First-principles data

We ran PBEsol on HfTaNbC3 in P3m1 (+1.2% biaxial strain in the (11-20) plane) and found that its electrical resistivity at 300 K is 21.1 μΩ·cm.

We ran LDA on PdNiO2 in R-3m and found that its DOS near EF (about ±0.2 eV) is 0.608 states/eV per atom and its average Fermi velocity is 3.156 10⁵ m/s.

We ran rVV10 on TeBr3 in Cm (at 2 GPa) and found that its lowest Γ-point phonon frequency excluding acoustic modes (imaginary reported as negative) is 39.69 cm⁻¹.

We ran r²SCAN+D3(BJ) on ordered In0.75Ga0.25Se0.75S0.25 in R3m and found that its lowest Γ-point phonon frequency excluding acoustic modes (imaginary reported as negative) is 17.90 cm⁻¹.

We ran SCAN+rVV10 on Au2GeSe3 in Cc (remark: doubtful: it includes the strain energy of another functional's geometry) and found that its ΔEf is -0.09 eV per atom.

We ran r²SCAN on ScTaO4 in P2_1/c and found that its bulk elastic modulus is 213 GPa.

When ilmenite-type NiTiO3 (+4.5% uniaxial strain along [1-100], other dimensions held) is calculated with LDA (remark: not the ground state), the max. atomic spin moment ms is 1.507 μB. In experiments on unstrained NiTiO3 (ilmenite, R-3), the ordered moment is 2.25 μB (for Ni).

We ran r²SCAN on ordered CsBeBr2.5Cl0.5 in Cm and found that its mean high-frequency relative permittivity is 2.698 and its directionally averaged long-wavelength refractive index is 1.643.

When Co2HfSi2 in I4/mmm is calculated with PBEsol, the computed electronic band gap is 0.00 eV.

We ran r²SCAN on ScInAuAl in Pmmm and found that its lowest Γ-point phonon frequency excluding acoustic modes (imaginary reported as negative) is 55.25 cm⁻¹.

We ran mBEEF on Ta2C in P-31m and found that its DOS near EF (about ±0.4 eV) is 0.363 states/eV per atom.

When GeSbTe3 in R-3 is calculated with rVV10, the lowest Γ-point phonon frequency excluding acoustic modes (imaginary reported as negative) is 33.72 cm⁻¹.

We ran PET-OMAD-S+D3(BJ) (machine-learned potential) on AgIn3Sb2Te2 in P-4m2 and found that its bulk elastic modulus is 48 GPa.

We ran HSEsol on KBeSb in P-6m2 (remark: without LO-TO splitting) and found that its ω_max(Γ) is 522 cm⁻¹.

We ran HSEsol on WPd2 in Immm (remark: without LO-TO splitting) and found that its ω_max(Γ) is 235 cm⁻¹.

We ran PBEsol on TiMoGe2 in Imm2 and found that its ΔEf is -0.24 eV per atom.

When Pd2AuCu3 in P4/mmm is calculated with EAM (force field) (remark: without LO-TO splitting), the ω_max(Γ) is 208 cm⁻¹.

When AlPSSe3 in P1 is calculated with LDA (remark: doubtful), the direction-averaged hole mass mh (harmonic mean) is 0.818 m₀.

When Ir4Cu3 in R3 (at 20 GPa) is calculated with PBEsol, the cell volume per atom is 12.3 A^3/atom.

When Cu2ZnSnSeTe3 in Cm is calculated with HSE06 (remark: doubtful), the computed Eg (direct) is 0.568 eV.

We ran RPA@r²SCAN on GaB3N4 in P-43m and found that its ΔEf is -0.79 eV per atom.

When geikielite (MgTiO3) in R-3 is calculated with PBEsol, the G_Hill is 89.96 GPa, the Young's modulus (Voigt–Reuss–Hill average) is 230.4 GPa, the elastic constant C11 is 331.5 GPa, the elastic constant C12 is 144.8 GPa and the elastic constant C13 is 93.56 GPa.

We ran optPBE-vdW on AgAl5 in Pmmm and found that its DOS near EF (about ±0.2 eV) is 0.382 states/eV per atom.

We ran HSE06 on Sc4Zr in I4/m and found that its bulk elastic modulus is 61 GPa.